amorphous In-Zn-O with In:Zn = 2:1, O atom (bonded to 4 In; 3.12 Å from the defect) at an O vacancy holding one H (charge +1; as H on metal; the missing O was bonded to 3 In and 1 Zn; nearest metals Zn at 2.0 Å, In at 2.1 Å, In at 2.2 Å, In at 2.8 Å and In at 3.5 Å)
functional: r2SCAN
remark: such values missed their lab check; a learned potential made the glass
electric quadrupole coupling constant C_Q of the O-17 nucleus: 3.72 MHz
EFG asymmetry parameter η: 0.66